DFT results

According to PBEsol ΔSCF on r²SCAN+rVV10 geometries, a surface Al atom (bonded to 3 O, and to C of the adsorbate; 0.5 Å above the adsorbate-free surface's top heavy atom) beside intact adsorbed C2H2 on pristine (0001) facet of α-phase Al2O3 (adsorbate coverage of 0.73 per nm²) (remark: its calibration, in a metal, may not carry over) has a core-level Al 2p3/2 binding energy (from the vacuum level of the adsorbate-free surface, calibrated to one measured line) of 78.05 eV.